crystal	space group	method	band gap pressure coefficient [meV/GPa]	calculated band gap volume deformation potential [eV]	calculated rate of change of the minimum vertical gap with the natural logarithm of volume [eV]	modulus of hydrostatic compression [GPa]
RbAg2SbS4	P3221	r²SCAN+rVV10	14.9	-0.56	-1.16	37.4
AgBiSnS4	Imma	r²SCAN+rVV10	-10.9	0.69	-0.80	63.4